We ran r²SCAN on ZnAlAsS [R3m, rhombohedral] and found that its crystal density is 3.89 g/cm^3, its energy relative to the most stable decomposition products is 3 meV atom⁻¹ and its cohesion energy is 3.52 eV per atom. We ran r²SCAN on YMn2B6 [Immm] and found that its crystal density is 5.33 g/cm^3, its energy relative to the most stable decomposition products is 5 meV atom⁻¹, its cohesion energy is 5.86 eV per atom and its DOS(EF) is 0.18 per eV per atom. We ran r²SCAN on LaIr₂Ge₂ [P4/nmm, tetragonal] and found that its crystal density is 11.87 g/cm^3, its energy relative to the most stable decomposition products is -62 meV atom⁻¹, its cohesion energy is 6.06 eV per atom and its DOS(EF) is 0.52 per eV per atom. When beta-Mg3As2 [P-3m1] is calculated with r²SCAN, the crystal density is 3.49 g/cm^3, the energy relative to the most stable decomposition products is 31 meV atom⁻¹ and the cohesion energy is 2.94 eV per atom. Experiment gives Mg3As2 (phase not stated) a density of 3.148 g/cm³ (298 K, cubic). When Cs₆RbP [C2/c, monoclinic] is calculated with r²SCAN, the crystal density is 1.94 g/cm^3, the energy relative to the most stable decomposition products is 16 meV atom⁻¹, the cohesion energy is 1.17 eV per atom and the DOS(EF) is 0.63 per eV per atom. When Mg₃Nb₆O₁₁ [P3̄m1, trigonal] is calculated with r²SCAN+rVV10, the crystal density is 5.70 g/cm^3, the energy relative to the most stable decomposition products is -10 meV atom⁻¹ and the cohesion energy is 6.60 eV per atom. When Ga₄Se₃S [P6₃mc, hexagonal] is calculated with r²SCAN+rVV10, the crystal density is 4.78 g/cm^3, the energy relative to the most stable decomposition products is 8 meV atom⁻¹ and the cohesion energy is 3.61 eV per atom. We ran r²SCAN+rVV10 on InAsTe3 [Cm] (no spin) and found that its crystal density is 6.22 g/cm^3 and its cohesion energy is 2.80 eV per atom. When Ti₂Sn₃O₁₀ [Cmm2, orthorhombic] is calculated with r²SCAN, the crystal density is 5.93 g/cm^3, the energy relative to the most stable decomposition products is 32 meV atom⁻¹ and the cohesion energy is 5.59 eV per atom. We ran r²SCAN on NiAl₂ [I4/mmm, tetragonal] and found that its crystal density is 4.19 g/cm^3, its energy relative to the most stable decomposition products is 60 meV atom⁻¹, its cohesion energy is 4.42 eV per atom and its DOS(EF) is 0.37 per eV per atom. When KPr₃Se₄ [P6₃/mmc, hexagonal] is calculated with r²SCAN+rVV10, the crystal density is 5.58 g/cm^3, the energy relative to the most stable decomposition products is 11 meV atom⁻¹ and the DOS(EF) is 0.36 per eV per atom. When Mg₂ZnN₂ [I4/mmm, tetragonal] is calculated with r²SCAN, the crystal density is 2.97 g/cm^3, the energy relative to the most stable decomposition products is -17 meV atom⁻¹ and the cohesion energy is 3.57 eV per atom. We ran r²SCAN+rVV10 on Cu2SiSe3 [Cc] and found that its crystal density is 5.32 g/cm^3, its energy relative to the most stable decomposition products is 17 meV atom⁻¹ and its cohesion energy is 3.88 eV per atom. Measurements on it find a density of 5.237 g/cm³ (β, monoclinic, X-ray density). When Ca₂La₂In₂N [I4₁/amd, tetragonal] is calculated with HSE, the crystal density is 5.41 g/cm^3 and the energy relative to the most stable decomposition products is 46 meV atom⁻¹. When Sr2GaSbO6 [R-3] is calculated with r²SCAN+rVV10, the crystal density is 6.35 g/cm^3, the energy relative to the most stable decomposition products is -37 meV atom⁻¹ and the cohesion energy is 5.23 eV per atom. When Sr2GaSbO6 (tetragonal, I4/m) is measured, the density is 6.22 g/cm³. We ran r²SCAN+rVV10 on ScInTe₃ [R3m, rhombohedral] and found that its crystal density is 5.46 g/cm^3, its energy relative to the most stable decomposition products is 12 meV atom⁻¹ and its cohesion energy is 3.79 eV per atom. We ran r²SCAN on Ba₂PdSn₆ [Amm2, orthorhombic] and found that its crystal density is 6.48 g/cm^3, its energy relative to the most stable decomposition products is 101 meV atom⁻¹, its cohesion energy is 3.59 eV per atom and its DOS(EF) is 0.44 per eV per atom. We ran r²SCAN on Fe₆Ga [C2/m, monoclinic] and found that its crystal density is 8.06 g/cm^3, its energy relative to the most stable decomposition products is 1 meV atom⁻¹, its cohesion energy is 4.48 eV per atom and its DOS(EF) is 0.51 per eV per atom. When rock-salt YAs [Fm3̄m, cubic] is calculated with r²SCAN, the crystal density is 5.51 g/cm^3, the energy relative to the most stable decomposition products is -293 meV atom⁻¹, the cohesion energy is 5.32 eV per atom and the DOS(EF) is 0.08 per eV per atom. As measured, it has a density of 5.59 g/cm³ (298 K) and a cohesive energy of 1043 kJ/mol (heats of formation). We ran r²SCAN on hexagonal ZrO and found that its crystal density is 6.92 g/cm^3, its energy relative to the most stable decomposition products is -42 meV atom⁻¹, its cohesion energy is 7.16 eV per atom and its DOS(EF) is 0.02 per eV per atom. When Cu₂InAlSeS₃ [P1, triclinic] is calculated with r²SCAN, the crystal density is 4.49 g/cm^3, the energy relative to the most stable decomposition products is 25 meV atom⁻¹ and the cohesion energy is 3.91 eV per atom. We ran r²SCAN on LiVO3 [R-3] and found that its crystal density is 3.64 g/cm^3, its energy relative to the most stable decomposition products is 7 meV atom⁻¹ and its cohesion energy is 5.48 eV per atom. Experimentally, LiVO3 (C2/c) has a density of 3.005 g/cm³ (single crystal, Archimedes). We ran r²SCAN on YCo₄Ge₆ [I4̄2m, tetragonal] and found that its crystal density is 7.64 g/cm^3, its energy relative to the most stable decomposition products is 18 meV atom⁻¹, its cohesion energy is 4.48 eV per atom and its DOS(EF) is 0.40 per eV per atom. We ran r²SCAN+rVV10 on Cd4BeS5 [I-4] and found that its crystal density is 4.60 g/cm^3, its energy relative to the most stable decomposition products is 21 meV atom⁻¹ and its cohesion energy is 3.31 eV per atom.